Relaxed structures from a DFT study of interstitial Zn at the P core of the Lomer edge dislocation in GaP (F-43m)

They can include metastable forms and reference structures, such as a clean host or a free molecule. Learned potentials proposed many of the starting structures, and made any amorphous part.

The defect in the dipole's cell (Ga280P280Zn), relaxed in r2SCAN:
561
Lattice="19.1433 -19.3605 -1.9294 19.1434 19.3605 1.9258 0 0 15.4207" pbc="T T T"
Ga 19.345 -17.085 -0.156
P 21.34 -15.774 -0.089
P 33.276 -4.861 -0.062
P 17.376 -15.891 0.002
Ga 19.663 -11.776 -0.009
Ga 23.516 -11.779 -0.011
Ga 15.912 -11.676 -0.001
Ga 12.149 -11.514 -0.003
P 21.598 -10.387 -0.007
P 25.509 -10.442 -0.008
P 10.21 -10.26 -0.003
P 14.079 -10.267 -0.003
P 17.824 -10.343 -0.005
Ga 8.293 -6.416 -0.005
Ga 12.118 -6.417 -0.005
Ga 15.873 -6.317 -0.006
Ga 19.589 -6.225 -0.006
Ga 23.443 -6.21 -0.006
Ga 31.271 -6.185 -0.034
Ga 27.364 -6.133 -0.01
P 10.206 -5.163 -0.006
P 6.458 -5.023 -0.006
P 13.957 -5.032 -0.008
P 17.655 -4.843 -0.005
P 21.463 -4.829 -0.006
P 25.345 -4.773 -0.006
P 29.328 -4.675 -0.012
Ga 9 -1.189 -0.004
Ga 11.422 -1.192 -0.004
Ga 5.33 -0.785 0.003
Ga 15.091 -0.794 -0.005
Ga 1.47 -0.695 0.009
Ga 18.944 -0.716 -0.005
Ga 22.826 -0.671 -0.005
Ga 35.816 -0.702 0.014
Ga 26.773 -0.577 -0.006
Ga 31.887 -0.597 -0.004
P 35.347 -2.222 1.818
P 19.795 -17.982 1.923
Ga 17.6 -14.519 1.922
Ga 21.454 -14.501 1.922
P 23.453 -13.165 1.922
P 19.558 -13.143 1.922
P 15.846 -13.008 1.923
Ga 10.207 -8.967 1.924
Ga 14.067 -8.971 1.923
Ga 17.825 -9.003 1.923
Ga 21.598 -8.999 1.922
Ga 25.488 -9.017 1.921
P 8.272 -7.705 1.924
P 12.141 -7.707 1.923
P 15.948 -7.631 1.922
P 19.688 -7.593 1.922
P 23.528 -7.613 1.921
P 27.414 -7.565 1.92
Ga 10.206 -3.883 1.921
Ga 6.574 -3.715 1.919
Ga 13.846 -3.727 1.918
Ga 17.464 -3.487 1.922
Ga 21.279 -3.455 1.922
Ga 33.336 -3.506 1.854
Ga 25.208 -3.375 1.922
Ga 29.311 -3.242 1.916
P 8.452 -2.425 1.925
P 11.973 -2.443 1.914
P 4.923 -2.116 1.936
P 15.497 -2.132 1.922
P 19.281 -2.067 1.922
P 23.135 -2.034 1.922
P 31.483 -1.967 1.909
P 27.132 -1.931 1.922
Ga 7.915 1.848 1.914
Ga 12.567 1.828 1.922
Ga 16.533 2.01 1.923
Ga 3.96 2.051 1.906
Ga 20.388 2.058 1.922
Ga 24.17 2.12 1.922
Ga 34.525 2.054 1.941
Ga 27.688 2.586 1.915
Ga 31 2.555 1.934
P 10.234 2.994 1.918
P 14.433 3.327 1.923
P 6.049 3.353 1.916
P 18.376 3.439 1.923
P 22.19 3.493 1.923
P 32.96 3.739 1.931
P 25.747 3.78 1.918
P 29.357 4.113 1.923
Ga 8.277 7.416 1.92
Ga 12.15 7.411 1.921
Ga 16.069 7.551 1.922
Ga 19.903 7.589 1.923
Ga 23.647 7.695 1.922
Ga 27.41 7.855 1.923
P 10.209 8.874 1.92
P 14.068 8.896 1.921
P 17.966 8.971 1.923
P 21.736 9.029 1.923
P 25.479 9.103 1.923
Ga 16.093 13.135 1.917
Ga 19.958 13.144 1.924
Ga 23.675 13.066 1.928
P 18.076 14.53 1.923
P 21.886 14.541 1.933
P 17.376 -15.891 3.843
Ga 15.912 -11.676 3.847
Ga 12.149 -11.514 3.849
P 14.079 -10.267 3.849
Ga 15.871 -6.316 3.85
Ga 19.588 -6.225 3.85
Ga 23.442 -6.211 3.849
Ga 31.282 -6.167 3.849
Ga 27.365 -6.132 3.85
P 17.655 -4.844 3.85
P 21.463 -4.829 3.85
P 25.344 -4.774 3.849
P 33.282 -4.821 3.849
P 29.326 -4.671 3.849
Ga 35.329 -1.12 3.848
Ga 22.819 -0.67 3.85
Ga 26.76 -0.574 3.849
Ga 31.81 -0.617 3.849
Zn 37.298 -0.033 3.847
P 20.765 0.713 3.85
P 33.896 0.714 3.848
P 24.642 0.785 3.85
P 28.18 1.312 3.849
P 30.411 1.271 3.849
Ga 25.656 5.097 3.85
Ga 33.052 5.077 3.849
Ga 29.352 5.363 3.849
P 23.719 6.37 3.85
P 27.419 6.57 3.85
P 31.291 6.559 3.849
Ga 10.196 10.311 3.849
Ga 14.065 10.325 3.849
P 16.017 11.739 3.849
P 12.119 11.77 3.845
P 21.34 -15.773 3.933
Ga 19.663 -11.776 3.854
Ga 23.517 -11.778 3.855
P 21.598 -10.387 3.851
P 25.509 -10.441 3.851
P 10.21 -10.26 3.85
P 17.824 -10.343 3.85
Ga 8.291 -6.413 3.851
Ga 12.117 -6.415 3.85
P 10.205 -5.16 3.851
P 6.456 -5.02 3.851
P 13.956 -5.029 3.85
Ga 9.056 -1.205 3.851
Ga 11.46 -1.217 3.851
Ga 5.502 -0.793 3.852
Ga 15.095 -0.794 3.85
Ga 1.77 -0.66 3.852
Ga 18.943 -0.717 3.85
P 7.545 0.538 3.852
P 13 0.513 3.851
P 3.771 0.693 3.852
P 16.898 0.664 3.85
Ga 10.225 4.455 3.851
Ga 6.184 4.73 3.851
Ga 14.271 4.711 3.851
Ga 18.165 4.806 3.85
Ga 21.975 4.854 3.85
P 8.27 5.978 3.851
P 12.178 5.969 3.851
P 16.156 6.157 3.851
P 20.016 6.222 3.851
Ga 17.956 10.362 3.851
Ga 21.73 10.37 3.851
Ga 25.485 10.399 3.85
P 23.604 11.744 3.852
P 19.861 11.775 3.852
Ga 18.207 15.909 3.859
Ga 22.061 15.913 3.862
P 20.232 17.357 3.89
Ga 19.345 -17.084 4.003
P 18.789 -18.631 5.748
Ga 17.583 -14.512 5.773
Ga 21.486 -14.455 5.844
P 19.555 -13.139 5.784
P 23.472 -13.138 5.808
P 15.839 -12.999 5.776
Ga 10.207 -8.967 5.777
Ga 14.067 -8.972 5.777
Ga 17.822 -9.001 5.777
Ga 21.597 -8.998 5.779
Ga 25.486 -9.017 5.781
P 8.272 -7.705 5.778
P 12.141 -7.707 5.777
P 15.946 -7.63 5.778
P 19.687 -7.593 5.778
P 23.527 -7.612 5.778
P 27.414 -7.564 5.779
Ga 10.206 -3.884 5.781
Ga 6.574 -3.716 5.784
Ga 13.846 -3.727 5.783
Ga 17.463 -3.486 5.777
Ga 21.278 -3.454 5.777
Ga 33.336 -3.505 5.843
Ga 25.208 -3.374 5.776
Ga 29.312 -3.24 5.781
P 8.452 -2.426 5.777
P 11.973 -2.443 5.788
P 4.924 -2.117 5.768
P 15.497 -2.132 5.778
P 19.281 -2.066 5.778
P 23.135 -2.033 5.777
P 31.483 -1.966 5.789
P 27.132 -1.93 5.776
Ga 7.915 1.849 5.789
Ga 12.567 1.829 5.78
Ga 16.533 2.01 5.778
Ga 3.96 2.052 5.798
Ga 20.387 2.058 5.778
Ga 24.17 2.12 5.778
Ga 34.525 2.054 5.755
Ga 27.688 2.586 5.783
Ga 31 2.555 5.764
P 10.235 2.995 5.785
P 14.432 3.328 5.779
P 6.05 3.354 5.787
P 18.375 3.439 5.778
P 22.19 3.493 5.778
P 32.96 3.739 5.767
P 25.747 3.779 5.781
P 29.357 4.112 5.775
Ga 8.277 7.417 5.781
Ga 12.15 7.412 5.78
Ga 16.067 7.552 5.779
Ga 19.902 7.59 5.778
Ga 23.647 7.694 5.778
Ga 27.411 7.855 5.777
P 10.208 8.875 5.78
P 14.066 8.898 5.779
P 17.964 8.972 5.778
P 21.735 9.028 5.778
P 25.479 9.103 5.777
Ga 16.075 13.141 5.778
Ga 19.952 13.148 5.778
Ga 23.676 13.065 5.777
P 18.061 14.529 5.778
P 21.884 14.536 5.778
P 35.348 -2.221 5.878
Ga 19.169 -17.301 7.699
P 17.364 -15.87 7.703
P 21.195 -15.904 7.705
Ga 19.654 -11.767 7.707
Ga 23.521 -11.765 7.729
Ga 15.908 -11.674 7.705
Ga 12.148 -11.515 7.702
P 21.594 -10.384 7.709
P 25.512 -10.433 7.717
P 10.209 -10.26 7.704
P 14.076 -10.265 7.705
P 17.817 -10.336 7.707
Ga 8.294 -6.417 7.708
Ga 12.118 -6.418 7.706
Ga 15.872 -6.316 7.707
Ga 19.587 -6.222 7.704
Ga 23.442 -6.208 7.705
Ga 31.273 -6.184 7.732
Ga 27.367 -6.128 7.706
P 10.206 -5.163 7.707
P 6.459 -5.024 7.709
P 13.956 -5.032 7.71
P 17.654 -4.843 7.705
P 21.462 -4.828 7.705
P 25.345 -4.771 7.704
P 29.33 -4.672 7.709
Ga 9.001 -1.19 7.706
Ga 11.422 -1.192 7.706
Ga 5.33 -0.785 7.7
Ga 15.091 -0.794 7.706
Ga 1.47 -0.695 7.695
Ga 18.944 -0.716 7.705
Ga 22.826 -0.671 7.705
Ga 35.816 -0.702 7.683
Ga 26.774 -0.577 7.704
Ga 31.888 -0.597 7.702
P 7.437 0.521 7.703
P 12.992 0.512 7.707
P 3.531 0.681 7.701
P 16.895 0.664 7.705
P 20.768 0.712 7.705
P 24.652 0.785 7.705
P 34.021 0.773 7.706
P 28.223 1.293 7.703
P 30.463 1.289 7.703
Ga 10.225 4.457 7.713
Ga 6.183 4.732 7.719
Ga 14.27 4.711 7.707
Ga 18.164 4.806 7.706
Ga 21.975 4.854 7.706
Ga 25.654 5.098 7.708
Ga 33.051 5.074 7.693
Ga 29.353 5.363 7.701
P 8.269 5.979 7.713
P 12.178 5.97 7.709
P 16.156 6.157 7.706
P 20.016 6.222 7.706
P 23.718 6.371 7.707
P 27.419 6.57 7.704
P 31.292 6.559 7.7
Ga 10.195 10.312 7.71
Ga 14.065 10.325 7.709
Ga 17.956 10.362 7.706
Ga 21.729 10.37 7.704
Ga 25.484 10.399 7.704
P 16.017 11.739 7.708
P 23.604 11.744 7.703
P 12.119 11.77 7.713
P 19.861 11.775 7.704
Ga 18.208 15.91 7.697
Ga 22.062 15.912 7.694
P 20.232 17.356 7.666
P 33.277 -4.86 7.76
P 18.786 -18.645 9.633
Ga 17.586 -14.509 9.633
Ga 21.403 -14.547 9.632
P 23.415 -13.189 9.632
P 19.545 -13.138 9.632
P 15.836 -13 9.633
Ga 10.208 -8.97 9.634
Ga 14.066 -8.972 9.634
Ga 17.82 -8.997 9.634
Ga 21.594 -8.992 9.633
Ga 25.495 -9.002 9.634
P 8.274 -7.708 9.635
P 12.14 -7.708 9.634
P 15.944 -7.629 9.635
P 19.685 -7.589 9.633
P 23.528 -7.609 9.633
P 27.422 -7.557 9.634
Ga 10.206 -3.882 9.634
Ga 6.575 -3.712 9.634
Ga 13.837 -3.719 9.634
Ga 17.463 -3.486 9.633
Ga 21.281 -3.453 9.633
Ga 25.216 -3.374 9.632
Ga 33.457 -3.395 9.634
Ga 29.337 -3.235 9.632
P 8.452 -2.427 9.633
P 11.963 -2.431 9.635
P 4.918 -2.122 9.631
P 15.495 -2.131 9.633
P 19.281 -2.066 9.633
P 23.14 -2.033 9.633
P 35.546 -2.046 9.631
P 27.146 -1.93 9.632
P 31.536 -1.941 9.635
Ga 7.862 1.833 9.634
Ga 12.558 1.829 9.634
Ga 3.889 2.021 9.635
Ga 16.531 2.01 9.633
Ga 20.388 2.058 9.633
Ga 24.172 2.119 9.633
Ga 34.527 2.112 9.631
Ga 27.698 2.574 9.632
Ga 30.998 2.569 9.63
P 10.213 2.983 9.634
P 5.996 3.335 9.634
P 14.428 3.326 9.633
P 18.375 3.438 9.633
P 22.192 3.492 9.633
P 25.755 3.772 9.633
P 32.943 3.763 9.63
P 29.35 4.118 9.631
Ga 8.275 7.418 9.641
Ga 12.15 7.411 9.637
Ga 16.068 7.551 9.634
Ga 19.903 7.59 9.633
Ga 23.647 7.696 9.633
Ga 27.41 7.855 9.631
P 10.208 8.874 9.639
P 14.067 8.896 9.636
P 17.965 8.971 9.633
P 21.735 9.03 9.632
P 25.479 9.103 9.631
Ga 16.093 13.136 9.64
Ga 19.958 13.145 9.632
Ga 23.675 13.066 9.627
P 18.077 14.53 9.633
P 21.887 14.541 9.623
Ga 23.52 -11.767 11.536
P 25.511 -10.435 11.548
Ga 19.169 -17.301 11.567
P 17.364 -15.87 11.562
P 21.195 -15.904 11.56
Ga 19.654 -11.768 11.558
Ga 15.908 -11.675 11.561
Ga 12.148 -11.516 11.565
P 21.594 -10.384 11.556
P 10.21 -10.261 11.563
P 14.076 -10.266 11.562
P 17.818 -10.338 11.559
Ga 8.294 -6.415 11.562
Ga 12.118 -6.417 11.562
Ga 15.869 -6.313 11.562
Ga 19.589 -6.222 11.561
Ga 23.445 -6.207 11.56
Ga 27.375 -6.127 11.561
Ga 31.309 -6.144 11.56
P 10.206 -5.162 11.561
P 6.459 -5.021 11.562
P 13.954 -5.027 11.562
P 17.654 -4.842 11.561
P 21.465 -4.827 11.561
P 25.351 -4.771 11.56
P 33.336 -4.789 11.559
P 29.344 -4.663 11.56
Ga 8.997 -1.189 11.561
Ga 11.418 -1.191 11.562
Ga 5.323 -0.787 11.562
Ga 15.089 -0.793 11.561
Ga 1.467 -0.711 11.562
Ga 18.944 -0.716 11.561
Ga 22.827 -0.671 11.56
Ga 35.866 -0.678 11.559
Ga 26.777 -0.577 11.56
Ga 31.912 -0.583 11.559
P 7.427 0.516 11.562
P 12.99 0.513 11.561
P 3.519 0.671 11.562
P 16.895 0.664 11.56
P 20.769 0.712 11.56
P 24.654 0.784 11.56
P 34.041 0.778 11.559
P 28.227 1.292 11.56
P 30.467 1.29 11.56
Ga 10.211 4.448 11.561
Ga 6.154 4.718 11.561
Ga 14.267 4.709 11.561
Ga 18.164 4.805 11.56
Ga 21.975 4.853 11.56
Ga 25.657 5.094 11.56
Ga 33.043 5.086 11.559
Ga 29.349 5.365 11.56
P 8.249 5.965 11.56
P 12.171 5.963 11.561
P 16.155 6.154 11.56
P 20.016 6.221 11.56
P 23.72 6.369 11.56
P 27.416 6.573 11.56
P 31.284 6.566 11.559
Ga 10.195 10.308 11.571
Ga 14.072 10.323 11.564
Ga 17.962 10.358 11.563
Ga 21.733 10.37 11.56
Ga 25.484 10.399 11.558
P 16.026 11.736 11.566
P 23.605 11.747 11.556
P 12.12 11.76 11.58
P 19.866 11.775 11.56
Ga 18.27 15.907 11.558
Ga 22.088 15.889 11.557
P 20.267 17.307 11.551
Ga 21.485 -14.456 13.422
P 18.789 -18.631 13.518
Ga 17.583 -14.513 13.493
P 19.555 -13.14 13.481
P 23.472 -13.139 13.457
P 15.838 -12.999 13.491
Ga 10.207 -8.968 13.489
Ga 14.068 -8.973 13.49
Ga 17.823 -9.002 13.489
Ga 21.597 -8.998 13.485
Ga 25.486 -9.018 13.483
P 8.273 -7.707 13.489
P 12.141 -7.708 13.489
P 15.947 -7.631 13.488
P 19.688 -7.593 13.488
P 23.528 -7.612 13.486
P 27.415 -7.566 13.484
Ga 10.206 -3.882 13.489
Ga 6.575 -3.712 13.489
Ga 13.837 -3.719 13.489
Ga 17.463 -3.485 13.488
Ga 21.281 -3.453 13.488
Ga 25.216 -3.374 13.488
Ga 33.457 -3.395 13.485
Ga 29.338 -3.235 13.488
P 8.451 -2.427 13.489
P 11.963 -2.431 13.489
P 4.918 -2.122 13.493
P 15.495 -2.131 13.488
P 19.282 -2.066 13.488
P 23.14 -2.033 13.488
P 35.546 -2.046 13.487
P 27.146 -1.93 13.488
P 31.536 -1.941 13.483
Ga 7.862 1.833 13.489
Ga 12.558 1.829 13.488
Ga 3.889 2.021 13.489
Ga 16.531 2.01 13.488
Ga 20.389 2.058 13.488
Ga 24.172 2.119 13.488
Ga 34.527 2.112 13.487
Ga 27.697 2.574 13.487
Ga 30.998 2.569 13.489
P 10.213 2.983 13.488
P 5.996 3.335 13.488
P 14.428 3.326 13.488
P 18.375 3.438 13.488
P 22.192 3.492 13.488
P 25.755 3.772 13.487
P 32.943 3.763 13.488
P 29.35 4.118 13.488
Ga 8.27 7.411 13.483
Ga 12.15 7.407 13.487
Ga 16.07 7.548 13.488
Ga 19.905 7.588 13.488
Ga 23.647 7.695 13.486
Ga 27.409 7.856 13.488
P 10.202 8.862 13.486
P 14.069 8.891 13.488
P 17.968 8.967 13.488
P 21.737 9.029 13.487
P 25.477 9.106 13.488
Ga 16.107 13.146 13.489
Ga 19.964 13.143 13.488
Ga 23.682 13.059 13.488
P 18.086 14.535 13.488
P 21.896 14.531 13.488
P 7.436 0.521 15.42
P 12.992 0.512 15.415
P 3.53 0.68 15.424
P 16.896 0.664 15.415
P 20.768 0.712 15.415
P 24.652 0.785 15.416
P 34.021 0.773 15.411
P 28.222 1.293 15.416
P 30.463 1.288 15.416
Ga 10.224 4.455 15.41
Ga 6.181 4.73 15.405
Ga 14.271 4.709 15.416
Ga 18.166 4.805 15.416
Ga 21.975 4.853 15.416
Ga 25.654 5.099 15.412
Ga 33.051 5.074 15.425
Ga 29.352 5.363 15.417
P 8.267 5.975 15.411
P 12.178 5.967 15.414
P 16.157 6.155 15.416
P 20.017 6.221 15.416
P 23.718 6.371 15.414
P 27.419 6.571 15.416
P 31.291 6.559 15.419
Ga 10.192 10.304 15.406
Ga 14.07 10.322 15.412
Ga 17.962 10.358 15.414
Ga 21.733 10.369 15.416
Ga 25.484 10.4 15.417
P 16.025 11.735 15.411
P 23.605 11.747 15.419
P 12.118 11.758 15.397
P 19.866 11.774 15.416
Ga 18.27 15.907 15.419
Ga 22.088 15.889 15.419
P 20.267 17.307 15.425
